Simulation summary

Within PBEsol+D3, Ba2ZnSi2SO6 (P1) (middle pair) (remark: doubtful: it includes the strain energy of another functional's geometry) is found to have a pair association energy (negative favors association) of -0.233 eV.
Fe substituting for Au (4-fold site) in Ni3Au3Te8 (R-3m) (1 in 6) was studied in PBEsol, where its substitution energy equals 0.45 eV.
Substitutional bismuth (Bi_Ag) (site 1 of 2) in 4H-Ag (1/48 substitution) was studied in r²SCAN, where its substitution energy equals 0.55 eV.
Ir₂Bi₂TeS (P2₁, #4) was studied in HSE06, where its mixing enthalpy with respect to P213 IrBiTe and P213 IrBiS equals 61.91 meV atom⁻¹.
Within PBEsol, Tl4C2SeS5 (C2) is found to have an E_form of -0.03 eV per atom.
Within PBEsol, a neutral O vacancy in Y4In2O (I4/mmm) (35-atom cell) is found to have an average DOS within approximately ±0.4 eV of the Fermi level of 0.619 states/eV per atom.
Within r²SCAN, Pd₅PbBi (P4/mmm, #123) is found to have an average DOS within approximately ±0.4 eV of the Fermi level of 0.360 states/eV per atom.
Tellurium on the selenium site (Te_Se) in a sheet of Th₂S₂SeH₂ (1/4 substitution) was studied in PBEsol, where its substitution energy equals 0.99 eV.
Within PET-MAD-S 1.6 (machine-learned potential), TaRh2Ga (P4/mmm) is found to have a minimum optical phonon frequency ω_min at the Γ point (imaginary modes negative) of 105.4 cm^-1.
Cu2GeSeTe2 (Imm2) was studied in vdW-DF-C09 (remark: doubtful: it includes the strain energy of another functional's geometry), where its E_form equals 0.02 eV per atom.
Within PBEsol, the (010) surface of AgIn2Te3I (Cm) (11.1 Å film) is found to have a γ_surf of 0.34 J m-2.
In₂Ga₄BP₇ (Cm, #8) was studied in LDA, where its calculated largest energy gap near the Fermi level equals 0.685 eV and its calculated E_gap (HOMO-LUMO) equals 0.685 eV.
A neutral Se vacancy in Cd3Se2Te (I-4m2) (30-atom cell, from the pure elements) was studied in SOGGA (remark: doubtful: it includes the strain energy of another functional's geometry), where its formation enthalpy equals 2.99 eV.
Within GAM, a neutral potassium vacancy (V_K) in K₂LiAs (Cmcm, #63) (32-atom host supercell, chemical potentials taken from the elemental phases) (remark: doubtful: it includes the strain energy of another functional's geometry) is found to have a formation enthalpy of 0.77 eV.
Neutral indium on the gallium site (In_Ga) (site 1 of 3) in InGa₃Al₂As₆ (Pm, #6) (48-atom host supercell, chemical potentials taken from the elemental phases) was studied in r²SCAN, where its formation enthalpy equals 0.16 eV.
Zn2SbNi3O8 (R-3m) was studied in r²SCAN (remark: not the ground state), where its average DOS within approximately ±0.4 eV of the Fermi level equals 0.191 states/eV per atom, its degree of spin polarisation around EF equals 95.38 % and its max. atomic spin moment ms equals 1.447 μB.